First-principles data

With RPBE//rev-vdW-DF2, we obtain for the reaction TiCp2* + H* → Ti(Cp)* + CpH* on N/Ti-terminated TiN(100) (remark: this method puts whole depositions too far uphill) a ΔE_rxn (species adsorbed separately) of 0.11 eV.